Simulation summary

GGA-PBEsol run on h-ScN finished: calculated density = 3.709 g/cm^3, mean distance to the closest neighbouring atom = 2.134 Å, a = 3.697 Å, c-axis length = 4.461 Å, ⟨d⟩ from the Sc site to its 4 NNs = 2.158 Å; vs experimental value: ScN (B1, Fm-3m): density 4.21 g/cm³
GGA-PBEsol run on CsAgPb2Br6 (P4/mmm) finished: calculated density = 4.867 g/cm^3, mean distance to the closest neighbouring atom = 3.089 Å, a = 5.737 Å, c-axis length = 11.76 Å, ⟨d⟩ from the Ag site to its 12 NNs = 3.777 Å
GGA-PBE run on Ba2ZrHfO6 (P4/mmm), P4mm starting geometry finished: calculated density = 7.082 g/cm^3, mean distance to the closest neighbouring atom = 2.278 Å, a = 5.966 Å, c-axis length = 4.218 Å, shortest distance between zirconium and a neighbouring atom = 2.109 Å
PBE+D3(BJ) run on NbMoO4 (Cm) finished: calculated density = 5.934 g/cm^3, mean distance to the closest neighbouring atom = 2.038 Å, a = 9.932 Å, b lattice parameter = 2.886 Å, c-axis length = 5.011 Å, conventional unit cell angle β = 99.87 degrees
GGA-PBE run on HfZr2SiO8 (Amm2) finished: calculated density = 6.443 g/cm^3, mean distance to the closest neighbouring atom = 1.923 Å, a = 3.653 Å, b lattice parameter = 6.662 Å, c-axis length = 10.95 Å, ⟨d⟩ from the Si site to its 4 NNs = 1.827 Å
GGA-PBEsol run on ZnGa2S4 (Fd-3m) finished: calculated density = 4.306 g/cm^3, mean distance to the closest neighbouring atom = 2.361 Å, a = 10.09 Å, ⟨d⟩ from the Ga site to its 6 NNs = 2.442 Å; vs experimental value: ZnGa2S4 (phase not stated): density 3.75 g/cm³ (direct experimental density, not x-ray)
GGA-PBEsol run on ZrNbTa2Si4 (Pmmm) finished: calculated density = 8.588 g/cm^3, mean distance to the closest neighbouring atom = 2.602 Å, a = 3.609 Å, b lattice parameter = 4.664 Å, c-axis length = 7.563 Å, ⟨d⟩ from the Ta site to its 12 NNs = 2.854 Å
GGA-PBEsol run on AuSbSe2 (P3m1) finished: calculated density = 6.950 g/cm^3, mean distance to the closest neighbouring atom = 2.581 Å, a = 4.637 Å, c-axis length = 6.117 Å, ⟨d⟩ from the Au site to its 4 NNs = 2.684 Å
rev-vdW-DF2 run on Ge2SbAlSe5 (P3m1) finished: calculated density = 5.437 g/cm^3, mean distance to the closest neighbouring atom = 2.712 Å, a = 3.910 Å, c-axis length = 15.89 Å, mean first-shell distance ⟨R⟩ for the Se site = 2.793 Å
GGA-PBEsol run on LiNbO3 (P4/mbm) finished: calculated density = 4.378 g/cm^3, mean distance to the closest neighbouring atom = 2.045 Å, a = 5.356 Å, c-axis length = 3.910 Å, shortest distance between niobium and a neighbouring atom = 1.955 Å; vs experimental value: LiNbO3 (R3c): density 4.64 g/cm³ (298 K)
rev-vdW-DF2 run on Pb2LaTaO6 (Pmm2) finished: calculated density = 7.948 g/cm^3, mean distance to the closest neighbouring atom = 2.097 Å, a = 3.991 Å, b lattice parameter = 8.016 Å, c-axis length = 5.422 Å, ⟨d⟩ from the La site to its 5 NNs = 2.322 Å
GGA-PBE run on cubic TaN finished: calculated density = 15.04 g/cm^3, mean distance to the closest neighbouring atom = 2.208 Å, a = 4.416 Å, ⟨d⟩ from the Ta site to its 6 NNs = 2.208 Å; vs experimental value: density 15.6 g/cm³ (δ, fcc), a = 4.385 Å (NaCl type, prepared at high pressure)
GGA-PBEsol run on Zn2Cd2O3S (P4/mmm) finished: calculated density = 6.845 g/cm^3, mean distance to the closest neighbouring atom = 2.187 Å, a = 3.332 Å, c-axis length = 9.518 Å, ⟨d⟩ from the Zn site to its 6 NNs = 2.364 Å
GGA-PBEsol run on LiAg2Sb (Fm-3m) finished: calculated density = 7.828 g/cm^3, mean distance to the closest neighbouring atom = 2.874 Å, a = 6.636 Å, ⟨d⟩ from the Sb site to its 8 NNs = 2.874 Å
GGA-PBE run on Ag2TaNbO6 (R3) finished: calculated density = 7.767 g/cm^3, mean distance to the closest neighbouring atom = 2.033 Å, a = 5.569 Å, c-axis length = 13.98 Å, ⟨d⟩ from the Ag site to its 6 NNs = 2.609 Å
GGA-PBE run on chalcopyrite MgGeP2 finished: calculated density = 2.926 g/cm^3, mean distance to the closest neighbouring atom = 2.404 Å, a = 5.796 Å, c-axis length = 10.73 Å, ⟨d⟩ from the Ge site to its 4 NNs = 2.355 Å; vs experimental value: MgGeP2 (sphalerite, F-43m): density 2.92 g/cm³ (298 K, X-ray)
r²SCAN run on MgTe (F-43m) finished: calculated density = 3.740 g/cm^3, mean distance to the closest neighbouring atom = 2.798 Å, a = 6.462 Å, ⟨d⟩ from the Mg site to its 4 NNs = 2.798 Å; vs experimental value: a = 6.42 Å (zincblende); MgTe (phase not stated): density 3.86 g/cm³ (hexagonal)
r²SCAN run on MgGeAs2 (P3m1) finished: calculated density = 4.068 g/cm^3, mean distance to the closest neighbouring atom = 2.442 Å, a = 4.124 Å, c-axis length = 6.838 Å, ⟨d⟩ from the Ge site to its 4 NNs = 2.530 Å
GGA-PBEsol run on HfSi (Cmmm) finished: calculated density = 10.12 g/cm^3, mean distance to the closest neighbouring atom = 2.717 Å, a = 3.859 Å, b lattice parameter = 4.590 Å, c-axis length = 3.826 Å, ⟨d⟩ from the Hf site to its 12 NNs = 2.901 Å; vs experimental value: HfSi (FeB type, Pnma): density 10.27 g/cm³
r²SCAN run on Si4Ge3C (P-43m), ε_biax = +1.5% in the (001) plane finished: calculated density = 3.870 g/cm^3, mean distance to the closest neighbouring atom = 2.166 Å, shortest bond length from C to its first coordination sphere = 2.040 Å, longest C bond length in the first coordination shell = 2.040 Å, strain perpendicular to the (001) plane = -1.067 %
GGA-PBE run on Sc7GaN8 (R-3m) finished: calculated density = 4.556 g/cm^3, mean distance to the closest neighbouring atom = 2.241 Å, a = 3.183 Å, c-axis length = 61.88 Å, ⟨d⟩ from the Ga site to its 6 NNs = 2.192 Å
rev-vdW-DF2 run on Pb3C5 (Cm) finished: calculated density = 7.578 g/cm^3, mean distance to the closest neighbouring atom = 1.730 Å, a = 13.66 Å, b lattice parameter = 3.012 Å, c-axis length = 7.367 Å, conventional unit cell angle β = 99.81 degrees
r²SCAN run on LiNb2O5 (Pnma) finished: calculated density = 4.222 g/cm^3, mean distance to the closest neighbouring atom = 1.886 Å, a = 7.699 Å, b lattice parameter = 7.160 Å, c-axis length = 7.784 Å, mean first-shell distance ⟨R⟩ for the Nb site = 1.871 Å
GGA-PBEsol run on Hg2O (Pn-3m) finished: calculated density = 10.14 g/cm^3, mean distance to the closest neighbouring atom = 2.230 Å, a = 5.150 Å, ⟨d⟩ from the Hg site to its 2 NNs = 2.230 Å